DFT results

Within r²SCAN, orthorhombic Sc7Au2Te2 (scandium gold telluride) (space group Imm2) is found to have an elastic tensor component C44 of 38.0 GPa, an elastic tensor component C55 of 46.2 GPa and an elastic tensor component C66 of 58.4 GPa.
rhombohedral ZnP2N4 (space group R-3) was studied in r²SCAN, where its energy above the hull (EAH) equals 0.0 meV/atom, its cohesive energy equals 4.48 eV/atom and its density equals 4.12 g cm⁻³.